{"compound": "Ag4Cu", "space_group": "R-3m, no. 166", "system": "(10-11) face, t_film = 9.8 Å", "method": "EAM (force field)", "surface energy [J/m2]": 1.08}
{"compound": "Hf4BiAsP2", "space_group": "P-6m2, no. 187", "system": "(11-20) face, t_film = 3.7 Å", "method": "DFT-PBEsol", "surface energy [J/m2]": 1.32}
{"compound": "Mn6Co5Ni", "space_group": "Immm, no. 71", "system": "(001) face, t_film = 12.0 Å", "method": "DFT-r2SCAN", "surface energy [J/m2]": 2.43}
{"compound": "Ru3Rh", "space_group": "Imm2, no. 44", "system": "(100) face, t_film = 6.7 Å", "method": "r2SCAN+SOC", "remark": "doubtful: it includes the strain energy of another functional's geometry", "surface energy [J/m2]": 3.36}
{"compound": "LaTa2Ru3", "space_group": "P4/mmm, no. 123", "system": "(110) face, t_film = 4.4 Å", "method": "DFT-PBEsol", "surface energy [J/m2]": 1.95}
{"compound": "Zr4NiS8", "space_group": "C2/m", "system": "(100) surface, 8.4 Å film", "method": "DFT-r2SCAN", "surface energy [J/m2]": 1.40}
{"compound": "BaMnRuP2", "space_group": "I-4m2, no. 119", "system": "(100) face, t_film = 3.9 Å", "method": "rMS-RPBEl", "remark": "doubtful: it includes the strain energy of another functional's geometry", "surface energy [J/m2]": 1.08}
{"compound": "CsNa2F3", "space_group": "Immm, no. 71", "system": "(010) face, t_film = 11.4 Å", "method": "WC", "remark": "doubtful: it includes the strain energy of another functional's geometry", "surface energy [J/m2]": 0.26}
{"compound": "NpFe2Si2", "space_group": "I4/mmm, no. 139", "system": "(100) face, t_film = 3.9 Å", "method": "N12", "remark": "doubtful: it includes the strain energy of another functional's geometry", "surface energy [J/m2]": 2.38}
{"compound": "Hf2Nb2Zn", "space_group": "I4/mmm, no. 139", "system": "(110) face, t_film = 4.7 Å", "method": "DFT-r2SCAN", "surface energy [J/m2]": 1.99}
{"compound": "MgTi5", "space_group": "P-6m2, no. 187", "system": "(11-20) face, t_film = 5.8 Å", "method": "EAM (force field)", "surface energy [J/m2]": 1.32}
{"compound": "Pt3Au2Cu4", "space_group": "C2/m, no. 12", "system": "(100) face, t_film = 4.0 Å", "method": "DFT-r2SCAN", "surface energy [J/m2]": 1.75}
{"compound": "Sc3BiTe2", "space_group": "I4/mmm, no. 139", "system": "(100) face, t_film = 8.3 Å", "method": "DFT-PBEsol", "surface energy [J/m2]": 0.82}
{"compound": "RuIr", "space_group": "P-6m2", "system": "(11-20) surface, 6.8 Å film", "method": "HSE12s", "remark": "doubtful: it includes the strain energy of another functional's geometry", "surface energy [J/m2]": 3.58}
{"compound": "Co2SnGe", "space_group": "P21/c", "system": "(001) surface, 10.7 Å film", "method": "HISS", "remark": "doubtful: it includes the strain energy of another functional's geometry", "surface energy [J/m2]": -0.22}
{"compound": "Zr4RuRh", "space_group": "P4/mmm, no. 123", "system": "(110) face, t_film = 6.9 Å", "method": "r2SCAN+rVV10", "surface energy [J/m2]": 2.06}